Ag5PS4Cl2 (Amm2) / GGA-PBE / lowest optical phonon at the zone centre (negative if imaginary) 18.64 cm⁻¹ / mean electronic relative permittivity 6.269 / long-wavelength refractive index (mean over directions) 2.504
Hf₄Ta₂CN₅ (P-3m1) / PET-OMAD-S (machine-learned potential) / lowest optical phonon at the zone centre (negative if imaginary) 55.19 cm⁻¹
Ca2ZrSnO6 (P4/mmm) / WC / lowest optical phonon at the zone centre (negative if imaginary) -158.4 cm⁻¹
Sc₅GaN₆ (scandium gallium nitride) (C2/m) / MACE-MPA-0 (machine-learned potential) / lowest optical phonon at the zone centre (negative if imaginary) 83.48 cm⁻¹
Nb5Mn5Si6 (P31m) / PET-OMat-S (machine-learned potential) / lowest optical phonon at the zone centre (negative if imaginary) 92.77 cm⁻¹
ZrTiSiGe (Pm) / PET-OMAD-S (machine-learned potential) / lowest optical phonon at the zone centre (negative if imaginary) 121.2 cm⁻¹
CuPt-ordered In₂PAs (R3m) / GGA-PBEsol / lowest optical phonon at the zone centre (negative if imaginary) 46.10 cm⁻¹
B1 barium telluride, -1.2% uniaxial deformation along [001] / GGA-PBE / lowest optical phonon at the zone centre (negative if imaginary) 86.63 cm⁻¹ / mean electronic relative permittivity 6.019 / long-wavelength refractive index (mean over directions) 2.453 [experimental value: unstrained BaTe (Fm-3m): refractive index 2.44 (at 589 nm); unstrained BaTe (rock-salt, Fm-3m): electronic permittivity 5.66]
Co-Pt-Cu compound CoPtCu₂ (Pmmm) / EAM (force field) / lowest optical phonon at the zone centre (negative if imaginary) 81.00 cm⁻¹
TlPbBr₃ (thallium lead bromide) (Pm-3m) / MACE-MPA-0 (machine-learned potential) / lowest optical phonon at the zone centre (negative if imaginary) -41.62 cm⁻¹
WMoO₆ (tungsten molybdenum oxide) (P4mm) / SevenNet-0 (machine-learned potential) / lowest optical phonon at the zone centre (negative if imaginary) -66.47 cm⁻¹
SrCl₂ (strontium chloride) (Pnnm), in the unit cell of CaCl₂ / optB88-vdW / lowest optical phonon at the zone centre (negative if imaginary) -37.37 cm⁻¹
TaSe₂ (tantalum diselenide) (P6₃/mmc), (0001) in-plane biaxial strain of -0.75% / PBE+D3(BJ) / lowest optical phonon at the zone centre (negative if imaginary) 18.78 cm⁻¹
SrIn2P2 (P63/mmc) / RPBE / lowest optical phonon at the zone centre (negative if imaginary) 33.20 cm⁻¹
Cd₂HgS₃ (cadmium mercury sulfide) (P3m1) / PET-OMAD-S (machine-learned potential) / lowest optical phonon at the zone centre (negative if imaginary) 26.71 cm⁻¹
Zn-Al compound ZnAl (R-3m), (0001) in-plane biaxial strain of +3% / PBE+D3 / lowest optical phonon at the zone centre (negative if imaginary) 107.7 cm⁻¹
Pt-Ga-Bi compound Pt₂GaBi (Pmmn) / rev-vdW-DF2 / lowest optical phonon at the zone centre (negative if imaginary) -73.84 cm⁻¹
orthorhombic silicon disulfide / PBE+D3(BJ) / lowest optical phonon at the zone centre (negative if imaginary) 84.95 cm⁻¹ / mean electronic relative permittivity 4.287 / long-wavelength refractive index (mean over directions) 2.070
Tl2SeBr6 (Fm-3m) / SevenNet-0 (machine-learned potential) / lowest optical phonon at the zone centre (negative if imaginary) -27.57 cm⁻¹
MgZnO₂ (magnesium zinc oxide) (P-4m2), sheared by +3.6% between the [100] and [001] axes / DFT-LDA / lowest optical phonon at the zone centre (negative if imaginary) 185.4 cm⁻¹ / mean electronic relative permittivity 3.715 / long-wavelength refractive index (mean over directions) 1.927
Ba₃HfZr₂O₉ (barium hafnium zirconium oxide) (P4/mmm) / MACE-MPA-0 (machine-learned potential) / lowest optical phonon at the zone centre (negative if imaginary) 65.02 cm⁻¹
Bi₂FeGaO₆ (bismuth iron gallium oxide) (R3) / MACE-MPA-0 (machine-learned potential) / lowest optical phonon at the zone centre (negative if imaginary) 83.37 cm⁻¹
zincblende mercury selenide, (001) in-plane biaxial strain of +1.5% / DFT-LDA / lowest optical phonon at the zone centre (negative if imaginary) 125.3 cm⁻¹
wurtzite cadmium sulfide, +2% uniaxial deformation along [11-20] / GGA-PBEsol / lowest optical phonon at the zone centre (negative if imaginary) 41.71 cm⁻¹